Computed values

CaMgZnWO6 (#146); DFT-HSE06; electron effective mass m* 1.91 m₀
Ga5P3As2 (#44); GFN1-xTB (tight binding); frequency of the lowest Γ-point optical mode (negative values denote imaginary frequencies) 58.84 cm-1
CsPbSb (#160); DFT-r2SCAN; computed smallest valence-to-conduction band gap at the same k-point 0.604 eV
SnGeP2 (#122); DFT-r2SCAN; density 4.621 g/cm^3; nearest-neighbor distance averaged over all atoms 2.457 Å; a-axis length 6.596 Å; c lattice constant 8.369 Å; mean Sn-site bond distance (CN = 4) 2.797 Å
Ti3MgC (#221); DFT-HSE06; density of states N(E) averaged over approximately EF ± 0.2 eV 0.395 states/eV per atom
K2NaInI4 (#10); DFT (LDA); cell volume per atom 37.7 Å³ per atom
HgZnSn2As4 (#82); DFT-PBEsol; cell volume per atom 26.5 Å³ per atom
Rb2MgI4 (#139); DFT-PBEsol; cell volume per atom 42.5 Å³ per atom
SrPb5S6 (#12), P = 1.5 GPa; DFT-r2SCAN (remark: without LO-TO splitting); ω_max(Γ) 245 cm-1
AlTlP2 (#122); DFT-PBEsol; formation enthalpy -0.18 eV atom⁻¹
HgAlInSe4 (#82); PET-OMAD-S (machine-learned potential); stiffness matrix element C44 25.19 GPa; max. Γ phonon freq. (computed cell) 357.1 cm-1; excess enthalpy over a mechanical mixture of I-4 HgIn2Se4 and I-4 HgAl2Se4 0.654 meV per atom; Hill-averaged Poisson ratio 0.271; longitudinal wave speed cL in a polycrystal 3.041 km/s; speed of sound (shear waves, polycrystal) 1.704 km/s
Sn2Pb3SeTe4 (#160); r²SCAN+rVV10 (remark: without LO-TO splitting); ω_max(Γ) 136 cm-1
NaBrCl2 (#194); DFT-r2SCAN; electron effective mass m* 0.66 m₀
monoclinic Ag2CO3; DFT-PBEsol; frequency of the lowest Γ-point optical mode (negative values denote imaginary frequencies) 17.29 cm-1
MgO (#87); B3LYP; computed bandgap energy 5.30 eV; vs experiment: MgO (Fm-3m): band gap = 7.8 eV (direct)
Pd2Ga2Al (#164); DFT-r2SCAN; density 7.864 g/cm^3; nearest-neighbor distance averaged over all atoms 2.534 Å; a-axis length 4.233 Å; c lattice constant 5.162 Å; mean Pd-site bond distance (CN = 11) 2.687 Å